At the PET-OMat-S (machine-learned potential) level, AgSbS (No. 12) shows a Voigt–Reuss–Hill shear modulus of 14.99 GPa, a Young's modulus (Voigt–Reuss–Hill average) of 36.80 GPa, a Poisson's ratio (Hill) of 0.227, a v_L (polycrystal) of 2.732 km/s, a shear sound speed (polycrystalline) of 1.623 km/s and a Debye temperature derived from elastic moduli of 181.9 K. At the PET-OMat-S (machine-learned potential) level, Sc2Te3 (P21/m) shows a Voigt–Reuss–Hill shear modulus of 19.84 GPa, a Young's modulus (Voigt–Reuss–Hill average) of 48.80 GPa, a Poisson's ratio (Hill) of 0.230, a v_L (polycrystal) of 3.327 km/s, a shear sound speed (polycrystalline) of 1.970 km/s and a Debye temperature derived from elastic moduli of 207.4 K. At the DFT (PBEsol) level, VNiCoSi3 (No. 24) shows a Voigt–Reuss–Hill shear modulus of 95.84 GPa, a Young's modulus (Voigt–Reuss–Hill average) of 246.3 GPa, an ω_max(Γ) of the simulation cell of 419.9 cm⁻¹, a mixing energy relative to Co2VSi3 and Ni2VSi3 in the P-4m2 structure of -42.94 meV/atom, a Poisson's ratio (Hill) of 0.285 and a v_L (polycrystal) of 7.663 km/s. At the PET-MAD-S 1.6 (machine-learned potential) level, La6Cu2SiGeSe14 (P3) shows a Voigt–Reuss–Hill shear modulus of 24.67 GPa, a Young's modulus (Voigt–Reuss–Hill average) of 63.80 GPa, an ω_max(Γ) of the simulation cell of 433.3 cm⁻¹, a mixing energy relative to La3CuSiSe7 and La3CuGeSe7 in the P63 structure of 0.108 meV/atom, a Poisson's ratio (Hill) of 0.293 and a v_L (polycrystal) of 3.809 km/s. According to PET-OMAD-S (machine-learned potential), PdPt3Y2Si2 (No. 156) has a Voigt–Reuss–Hill shear modulus of 52.61 GPa, a Young's modulus (Voigt–Reuss–Hill average) of 140.0 GPa, an elastic stiffness constant C11 of 233.0 GPa, an elastic stiffness constant C12 of 142.6 GPa, an elastic stiffness constant C13 of 89.09 GPa and an elastic stiffness constant C33 of 168.8 GPa. At the DFT (PBEsol) level, Ra2Rb2SO2 (No. 12) shows a Voigt–Reuss–Hill shear modulus of 11.67 GPa, a Young's modulus (Voigt–Reuss–Hill average) of 30.29 GPa, an ω_max(Γ) of the simulation cell of 329.8 cm⁻¹, a mixing energy relative to Rb2Ra2O3 and Rb2Ra2S3 in the C2/m structure of -8.193 meV/atom, a Poisson's ratio (Hill) of 0.298 and a v_L (polycrystal) of 2.797 km/s. At the PET-MAD-S 1.6 (machine-learned potential) level, Sc2SiTe (No. 160) shows a Voigt–Reuss–Hill shear modulus of 37.71 GPa, a Young's modulus (Voigt–Reuss–Hill average) of 94.01 GPa, an elastic stiffness constant C11 of 99.53 GPa, an elastic stiffness constant C12 of 31.23 GPa, an elastic stiffness constant C13 of 46.06 GPa and an elastic stiffness constant C33 of 115.8 GPa. At the MACE-MPA-0 (machine-learned potential) level, CaAg4Sb2 (R-3m) shows a Voigt–Reuss–Hill shear modulus of 11.26 GPa, a Young's modulus (Voigt–Reuss–Hill average) of 31.39 GPa, an elastic stiffness constant C11 of 90.13 GPa, an elastic stiffness constant C12 of 50.07 GPa, an elastic stiffness constant C13 of 26.55 GPa and an elastic stiffness constant C33 of 69.63 GPa. At the PET-OMat-S (machine-learned potential) level, In2Co (No. 123) shows a Voigt–Reuss–Hill shear modulus of 42.81 GPa, a Young's modulus (Voigt–Reuss–Hill average) of 110.6 GPa, an elastic stiffness constant C11 of 161.8 GPa, an elastic stiffness constant C12 of 35.58 GPa, an elastic stiffness constant C13 of 59.96 GPa and an elastic stiffness constant C33 of 164.6 GPa. At the DFT (PBEsol) level, yttrium antimonide (No. 194) shows a Voigt–Reuss–Hill shear modulus of 33.70 GPa, a Young's modulus (Voigt–Reuss–Hill average) of 86.59 GPa, an elastic stiffness constant C11 of 103.4 GPa, an elastic stiffness constant C12 of 54.53 GPa, an elastic stiffness constant C13 of 48.26 GPa and an elastic stiffness constant C33 of 95.74 GPa. At the DFT (PBEsol) level, AlIn4P2Sb3 (No. 160) shows a Voigt–Reuss–Hill shear modulus of 24.06 GPa, a Young's modulus (Voigt–Reuss–Hill average) of 62.49 GPa, an elastic stiffness constant C11 of 87.43 GPa, an elastic stiffness constant C12 of 36.90 GPa, an elastic stiffness constant C13 of 29.81 GPa and an elastic stiffness constant C33 of 97.98 GPa. According to PET-OMat-S (machine-learned potential), AlB4N4P (No. 160) has a Voigt–Reuss–Hill shear modulus of 165.3 GPa, a Young's modulus (Voigt–Reuss–Hill average) of 405.1 GPa, an elastic stiffness constant C11 of 440.8 GPa, an elastic stiffness constant C12 of 134.7 GPa, an elastic stiffness constant C13 of 109.1 GPa and an elastic stiffness constant C33 of 649.7 GPa.